First-principles data

K4O4Th in #2 by hybrid DFT (HSE06) -> calculated least direct gap 3.19 eV, calculated band gap with spin-orbit coupling 3.04 eV
Sc4GeS2 in Cmcm by DFT (r2SCAN) -> net magnetic moment 0.0 μB/atom